First-principles data

r²SCAN+rVV10 run on borosilicate glass with four B to 15 Si (modelled as Si30B8O72), reaction Si-O + NH3 → Si-NH2 + H-O of one molecule with one Si-O bond, at one 1.61 Å bond picked as typical, with the attacked Si bonded to 4 O, and the leaving O to 2 Si at an angle of 153° to the bond, at the transition state (remark: the glass is a bond-switching model) finished: imaginary frequency (rest of the glass fixed) = 480 1/cm, Si–O distance for the scissile bond (attacked to departing atom) = 2.37 Å, Si···N separation of the attacked centre and the guest molecule's N = 1.82 Å, distance between the N of the molecule and the transferred H = 1.25 Å, interatomic distance between the departing O and the migrating H = 1.21 Å
LAK on r²SCAN geometries run on amorphous oxide of In and Ga in the atomic ratio 3:1, In atom (bonded to 6 O at 2.08 to 2.48 Å), defect-free, melt-quenched sample 7 (remark: such values missed their lab check, which had only other elements; a learned potential made the glass) finished: ¹¹⁵In C_Q = 264 MHz